Simulation summary

We ran HSE06 on Pt on Ga's site in zinc-blende GaAs (space group F-43m) (charge -1) (remark: rough, as its electronic state depends on the k-points; the force constants are rough) and found that its Pt–As bond-stretching stiffness for each of the 4 As atoms closest to Pt is 7.2 eV/Å².